Computed values

silanol-terminated SiO2 (α-cristobalite, (101) face) with 4.9 single ≡Si–OH sites per nm², C atom (in C4H12NOSi; bonded to 2 H, N and C; one of 2 alike) of the adsorbed product of the step O-SiH2(NEt2)* + N2O → O-SiH(NEt2)(OH)* + N2 (earlier: SiH2(NEt2)2 binds at O-H and loses NEt2 as HNEt2), adsorbed at an areal density of 0.61/nm² / HSE06 ΔSCF on r2SCAN+rVV10 geometries (remark: its lab check passed, but had no case like this; the product may have lower forms) / C 1s XPS peak position on a binding-energy scale zeroed at the adsorbate-free surface's vacuum level and calibrated with one measured line: 291.02 eV